First-principles data

hexagonal KAgLa₂Cd₂F₁₂ (space group P-6); r²SCAN; E_f: -3.29 eV/atom
monoclinic Sn₂GeSSe₅ (space group Cm); r2SCAN+D3(BJ); E_f: -0.36 eV/atom